Calculated properties

Rb4HgSb2 (R-3m) was studied in GGA-PBEsol, where its elastic stiffness constant C13 equals 5.89 GPa, its elastic stiffness constant C33 equals 29.85 GPa, its elastic stiffness constant C44 equals 2.96 GPa, its Poisson's ratio (Voigt–Reuss–Hill average) equals 0.307, its longitudinal sound velocity vl (polycrystalline) equals 2.224 km/s and its S-wave velocity of the polycrystalline material equals 1.173 km/s.
Within GGA-PBEsol, BaCa₂Bi₂ (#164) is found to have an elastic stiffness constant C13 of 20.44 GPa, an elastic stiffness constant C33 of 37.69 GPa, an elastic stiffness constant C44 of 22.93 GPa, a Poisson's ratio (Voigt–Reuss–Hill average) of 0.265, a longitudinal sound velocity vl (polycrystalline) of 3.080 km/s and a S-wave velocity of the polycrystalline material of 1.742 km/s.
KNaZn₂Sb₂ (#164) was studied in GGA-PBEsol, where its elastic stiffness constant C13 equals 10.05 GPa, its elastic stiffness constant C33 equals 23.70 GPa, its elastic stiffness constant C44 equals 13.32 GPa, its Poisson's ratio (Voigt–Reuss–Hill average) equals 0.210, its longitudinal sound velocity vl (polycrystalline) equals 3.577 km/s and its S-wave velocity of the polycrystalline material equals 2.167 km/s.
MnRuZn₄ (#123) was studied in GGA-PBEsol, where its elastic stiffness constant C13 equals 120.0 GPa, its elastic stiffness constant C33 equals 138.1 GPa, its elastic stiffness constant C44 equals 102.5 GPa, its maximum local spin moment equals 2.656 μ_B, its Poisson's ratio (Voigt–Reuss–Hill average) equals 0.327 and its longitudinal sound velocity vl (polycrystalline) equals 4.758 km/s.
Within GGA-PBEsol, AgCuFe₂O₄ (#187) is found to have an elastic stiffness constant C13 of 123.7 GPa, an elastic stiffness constant C44 of 28.28 GPa, a maximum local spin moment of 0.980 μ_B and a Poisson's ratio (Voigt–Reuss–Hill average) of 0.434.
SrLiSb (#187) was studied in HISS+SOC, where its elastic stiffness constant C13 equals 7.71 GPa, its elastic stiffness constant C33 equals 75.76 GPa, its elastic stiffness constant C44 equals 15.54 GPa, its Poisson's ratio (Voigt–Reuss–Hill average) equals 0.211, its longitudinal sound velocity vl (polycrystalline) equals 4.006 km/s and its S-wave velocity of the polycrystalline material equals 2.424 km/s.
Within GAM, YCoH₆ (#166) is found to have an elastic stiffness constant C13 of 32.86 GPa, an elastic stiffness constant C33 of 113.0 GPa, an elastic stiffness constant C44 of 30.14 GPa, a Poisson's ratio (Voigt–Reuss–Hill average) of 0.250, a longitudinal sound velocity vl (polycrystalline) of 5.505 km/s and a S-wave velocity of the polycrystalline material of 3.180 km/s.
HfPtPdZn (#119) was studied in HSE, where its elastic stiffness constant C13 equals 155.7 GPa, its elastic stiffness constant C33 equals 272.6 GPa, its elastic stiffness constant C44 equals 81.85 GPa and its Poisson's ratio (Voigt–Reuss–Hill average) equals 0.357.
LaScS2 (P4/mmm) was studied in HSE, where its elastic stiffness constant C13 equals 28.89 GPa, its elastic stiffness constant C33 equals 217.8 GPa, its elastic stiffness constant C44 equals 20.51 GPa, its Poisson's ratio (Voigt–Reuss–Hill average) equals 0.311, its longitudinal sound velocity vl (polycrystalline) equals 5.545 km/s and its S-wave velocity of the polycrystalline material equals 2.906 km/s.
Within rev-vdW-DF2, Bi2S2Se (R3m) is found to have an elastic stiffness constant C13 of 20.61 GPa, an elastic stiffness constant C33 of 37.07 GPa, an elastic stiffness constant C44 of 21.00 GPa and a Poisson's ratio (Voigt–Reuss–Hill average) of 0.241.
Within r²SCAN, AgCu₂Al (#187) is found to have an elastic stiffness constant C13 of 79.76 GPa, an elastic stiffness constant C33 of 224.1 GPa, an elastic stiffness constant C44 of 41.37 GPa, a Poisson's ratio (Voigt–Reuss–Hill average) of 0.323, a longitudinal sound velocity vl (polycrystalline) of 4.992 km/s and a S-wave velocity of the polycrystalline material of 2.554 km/s.
Within GGA-PBEsol, ZnSiN₂ (zinc silicon nitride) (#156) is found to have an elastic stiffness constant C13 of 92.73 GPa, an elastic stiffness constant C33 of 404.8 GPa, an elastic stiffness constant C44 of 73.69 GPa, a Poisson's ratio (Voigt–Reuss–Hill average) of 0.281, a longitudinal sound velocity vl (polycrystalline) of 8.030 km/s and a S-wave velocity of the polycrystalline material of 4.429 km/s.
La₂PtTe (#166) was studied in GGA-PBEsol, where its elastic stiffness constant C13 equals 50.76 GPa, its elastic stiffness constant C33 equals 111.4 GPa, its elastic stiffness constant C44 equals 27.45 GPa, its Poisson's ratio (Voigt–Reuss–Hill average) equals 0.324, its longitudinal sound velocity vl (polycrystalline) equals 3.466 km/s and its S-wave velocity of the polycrystalline material equals 1.770 km/s.
YTiRuAg (#99) was studied in GGA-PBEsol, where its elastic stiffness constant C13 equals 95.77 GPa, its elastic stiffness constant C33 equals 154.0 GPa, its elastic stiffness constant C44 equals 41.25 GPa, its direction-averaged Drude plasma frequency equals 4.000 eV, its unscreened plasma energy in the basal plane equals 4.160 eV and its ρ × λ (directional average) equals 11.12 10⁻¹⁶ Ω m².
Within HSE, Ti2ZnAl (P4/mmm) is found to have an elastic stiffness constant C13 of 91.91 GPa, an elastic stiffness constant C33 of 158.1 GPa, an elastic stiffness constant C44 of 108.7 GPa, a Poisson's ratio (Voigt–Reuss–Hill average) of 0.276, a longitudinal sound velocity vl (polycrystalline) of 6.327 km/s and a S-wave velocity of the polycrystalline material of 3.517 km/s.
SrCaOTe (P63mc) was studied in GGA-PBEsol, where its elastic stiffness constant C13 equals 33.51 GPa, its elastic stiffness constant C33 equals 76.62 GPa, its elastic stiffness constant C44 equals 23.90 GPa, its Poisson's ratio (Voigt–Reuss–Hill average) equals 0.315, its longitudinal sound velocity vl (polycrystalline) equals 4.041 km/s and its S-wave velocity of the polycrystalline material equals 2.102 km/s.
LiMn₃S₄F₂ (#164) was studied in rVV10, where its elastic stiffness constant C13 equals 22.89 GPa, its elastic stiffness constant C33 equals 47.26 GPa, its elastic stiffness constant C44 equals 11.88 GPa, its maximum local spin moment equals 4.010 μ_B and its Poisson's ratio (Voigt–Reuss–Hill average) equals 0.329.
NaCu3SSe (P3m1) was studied in GGA-PBEsol, where its elastic stiffness constant C13 equals 16.08 GPa, its elastic stiffness constant C33 equals 25.72 GPa, its elastic stiffness constant C44 equals 13.23 GPa, its Poisson's ratio (Voigt–Reuss–Hill average) equals 0.282, its longitudinal sound velocity vl (polycrystalline) equals 3.131 km/s and its S-wave velocity of the polycrystalline material equals 1.724 km/s.
Within GGA-PBEsol, FeAgO4 (I-4) is found to have an elastic stiffness constant C13 of 13.73 GPa, an elastic stiffness constant C33 of 16.27 GPa, an elastic stiffness constant C44 of 11.62 GPa, a maximum local spin moment of 0.705 μ_B, a Poisson's ratio (Voigt–Reuss–Hill average) of 0.194 and a longitudinal sound velocity vl (polycrystalline) of 2.838 km/s.
Within GGA-PBEsol, Fe₂CoPtNi₂ (#99) is found to have an elastic stiffness constant C13 of 180.7 GPa, an elastic stiffness constant C33 of 290.5 GPa, an elastic stiffness constant C44 of 113.6 GPa, a maximum local spin moment of 2.696 μ_B, a Poisson's ratio (Voigt–Reuss–Hill average) of 0.322 and a longitudinal sound velocity vl (polycrystalline) of 5.500 km/s.
Sc₃Zr (#123) was studied in GGA-PBEsol, where its elastic stiffness constant C13 equals 51.41 GPa, its elastic stiffness constant C33 equals 87.61 GPa, its elastic stiffness constant C44 equals 44.53 GPa, its direction-averaged Drude plasma frequency equals 3.481 eV, its unscreened plasma energy in the basal plane equals 3.612 eV and its c-axis Drude plasma frequency equals 3.203 eV.
CuYGeS4 (I-4) was studied in GGA-PBEsol, where its elastic stiffness constant C13 equals 22.35 GPa, its elastic stiffness constant C33 equals 34.56 GPa, its elastic stiffness constant C44 equals 21.36 GPa, its Poisson's ratio (Voigt–Reuss–Hill average) equals 0.251, its longitudinal sound velocity vl (polycrystalline) equals 3.993 km/s and its S-wave velocity of the polycrystalline material equals 2.301 km/s.
Within GGA-PBEsol, KMg₄P₃ (#166) is found to have an elastic stiffness constant C13 of 16.62 GPa, an elastic stiffness constant C33 of 61.75 GPa, an elastic stiffness constant C44 of 26.85 GPa, a Poisson's ratio (Voigt–Reuss–Hill average) of 0.222, a longitudinal sound velocity vl (polycrystalline) of 6.231 km/s and a S-wave velocity of the polycrystalline material of 3.724 km/s.
Within GGA-PBEsol, LiGaS₂ (lithium thiogallate) (#122) is found to have an elastic stiffness constant C13 of 41.50 GPa, an elastic stiffness constant C33 of 64.44 GPa, an elastic stiffness constant C44 of 33.82 GPa, a Poisson's ratio (Voigt–Reuss–Hill average) of 0.301, a longitudinal sound velocity vl (polycrystalline) of 5.054 km/s and a S-wave velocity of the polycrystalline material of 2.699 km/s.
AlSiO3 (P-31m) was studied in GGA-PBEsol, where its elastic stiffness constant C13 equals 73.41 GPa, its elastic stiffness constant C33 equals 239.7 GPa, its elastic stiffness constant C44 equals 58.96 GPa, its Poisson's ratio (Voigt–Reuss–Hill average) equals 0.261, its longitudinal sound velocity vl (polycrystalline) equals 9.328 km/s and its S-wave velocity of the polycrystalline material equals 5.303 km/s.
NaBSiS₄ (#82) was studied in GGA-PBEsol, where its elastic stiffness constant C13 equals 33.01 GPa, its elastic stiffness constant C33 equals 53.31 GPa, its elastic stiffness constant C44 equals 20.25 GPa, its Poisson's ratio (Voigt–Reuss–Hill average) equals 0.320, its longitudinal sound velocity vl (polycrystalline) equals 5.461 km/s and its S-wave velocity of the polycrystalline material equals 2.807 km/s.
Within GGA-PBEsol, YCuP (#187) is found to have an elastic stiffness constant C13 of 59.94 GPa, an elastic stiffness constant C33 of 177.5 GPa, an elastic stiffness constant C44 of 83.49 GPa, a direction-averaged Drude plasma frequency of 4.112 eV, an unscreened plasma energy in the basal plane of 4.201 eV and a c-axis Drude plasma frequency of 3.929 eV.
CuSiP2 (P-4m2) was studied in LDA, where its elastic stiffness constant C13 equals 91.02 GPa, its elastic stiffness constant C33 equals 180.5 GPa, its elastic stiffness constant C44 equals 62.24 GPa, its Poisson's ratio (Voigt–Reuss–Hill average) equals 0.329, its longitudinal sound velocity vl (polycrystalline) equals 6.687 km/s and its S-wave velocity of the polycrystalline material equals 3.373 km/s.
Zr₂NbPd (#123) was studied in GGA-PBEsol, where its elastic stiffness constant C13 equals 108.1 GPa, its elastic stiffness constant C33 equals 187.9 GPa, its elastic stiffness constant C44 equals 56.81 GPa, its direction-averaged Drude plasma frequency equals 4.768 eV, its unscreened plasma energy in the basal plane equals 5.036 eV and its c-axis Drude plasma frequency equals 4.180 eV.
Within rVV10, RePtMo₂S₈ (#187) is found to have an elastic stiffness constant C13 of 16.31 GPa, an elastic stiffness constant C33 of 55.70 GPa, an elastic stiffness constant C44 of 11.94 GPa, a maximum local spin moment of 0.397 μ_B and a Poisson's ratio (Voigt–Reuss–Hill average) of 0.307.
Within GGA-PBEsol, Zn₃Se₂Te (#119) is found to have an elastic stiffness constant C13 of 47.90 GPa, an elastic stiffness constant C33 of 80.39 GPa, an elastic stiffness constant C44 of 35.10 GPa, a Poisson's ratio (Voigt–Reuss–Hill average) of 0.306, a longitudinal sound velocity vl (polycrystalline) of 4.146 km/s and a S-wave velocity of the polycrystalline material of 2.192 km/s.
MgHgZn₂Te₄ (#115) was studied in GGA-PBEsol, where its elastic stiffness constant C13 equals 36.80 GPa, its elastic stiffness constant C33 equals 59.68 GPa, its elastic stiffness constant C44 equals 22.58 GPa, its Poisson's ratio (Voigt–Reuss–Hill average) equals 0.328, its longitudinal sound velocity vl (polycrystalline) equals 3.386 km/s and its S-wave velocity of the polycrystalline material equals 1.712 km/s.